Simulation summary

Compound & Space group & System & Functional & Theoretical band gap [eV] \\
\hline
UAg2Tl2Se4 & C2/m & (010) surface, 4.2 Å film & HSE06 & 2.26 \\